Computed values

compound  symmetry  case  functional  mean atomic volume [Å³/atom]
BaMgBiH  P3m1  -  LAK  28
cubic SrCaAuSb  F-43m  -0.75% uniaxial strain parallel to [100]  LDA  26
monoclinic LaYRh$_2$  Pm  -  r2SCAN  22
GaB2N2P  I-4m2  -  PBEsol  10
Sr2Sn4TeS5  C2  -  AM05  27
monoclinic CuAlSSe  Cc  -  LDA  19
rhombohedral LiY$_4$Zn$_2$Al  R-3m  -  r2SCAN  24
LaAuSO2  P21  -1.2% biaxial strain in the (001) plane  HSE06  20
ordered In<sub>0.25</sub>Ga<sub>0.25</sub>Al<sub>0.5</sub>P  Amm2  -  PBEsol  22
Pt5S3Se5Te2  P3m1  at 2 GPa  HSE06+D3(BJ)  19
SrCaS2  R-3m  +3% biaxial strain in the (10-10) plane  AM05  26
orthorhombic TaNbAsSb  Pmm2  -  r2SCAN  19